## iPrOH adsorbed on hydroxylated monoclinic HfO2(001), with 7.6 bridging OH per nm², coverage 0.95 per nm², intact
r2SCAN+rVV10 results
length of the shortest adsorbate-to-surface O-Hf bond: 2.34 Å
shortest hydrogen bond (O-H···O), adsorbate H to acceptor: 1.92 Å
largest change in C-O bond length on adsorption: 0.025 Å
largest change in O-H bond length on adsorption: 0.024 Å